Computed values

1. fully passivated Si(100)-2×1 with one NH2 on each dimer atom along one side of the row and one H on each along the other, band of the wag of NH2 bonded to Si (mixed with the Si-N stretch of NH2 bonded to Si; 2 modes per cell) at the reacting site after the step N-H* + HfCl4 → N-HfCl3* + HCl, 1.2 nm² cell: r2SCAN+rVV10 (remark: the product may have lower forms) harmonic wavenumber (intensity-weighted mean) 481 cm-1, harmonic wavenumber with D in place of H 387 cm-1